Computed values

According to HSE06@PBE, ordered Ge₀.₅Si₀.₅O₂ [Cmmm] (+1.6% uniaxial strain parallel to [100]) has a theoretical band gap of 5.0 eV.
At the DFT-PBEsol level, MnNb₄C₂S₄ [P2/m] (+2% uniaxial strain parallel to [100]) shows a net magnetic moment μ of 0.1 Bohr magnetons per atom.